DFT results

Task: estimate the RPBE on r²SCAN+rVV10 geometries result for a shorted capacitor of wurtzite AlN (0001) between Ti-ended TiN(111) electrodes (8 cation planes thick, rock-salt TiN strained to fit the film, abrupt single-domain model, with 1/3 N added for each outermost cation at its top interface, polarized away from the top interface) (remark: not checked against measurements; sensitive to spin in the reference capacitor).
Answer: change in the top electron barrier on going from the stoichiometric to the off-stoichiometric interface 0.73 eV

Q: What does RPBE on r²SCAN+rVV10 geometries give for a zero-bias MIM junction of FE Hf0.5Zr0.5O2(001) (Pca2_1) with W(110) on both sides (film thickness 8 cation layers, ordered cations, bcc W constrained to the film's in-plane lattice, abrupt junctions, one domain, P vs. cubic fluorite, top interface fully Sc-substituted in its last cation plane and deficient by 1/2 O per cation of that plane, P towards the substituted interface) (remark: not checked against measurements; the film became distorted at an interface)?
A: The change in the top electron barrier on going from the stoichiometric to the off-stoichiometric interface is -1.11 eV.